Simulation summary

[r²SCAN+rVV10 with HSE06 band edges] ordered In0.5Al0.5Sb [R3m, rhombohedral], Sb-on-In antisite, defect formation energy minimized over growth conditions: formation energy (charge +2, Fermi level at VBM) = 0.64 eV, formation energy (charge +1, Fermi level at VBM) = 0.93 eV, formation energy (charge 0, Fermi level at VBM) = 1.65 eV, formation energy (charge -1, Fermi level at VBM) = 2.83 eV, formation energy (charge -2, Fermi level at VBM) = 4.05 eV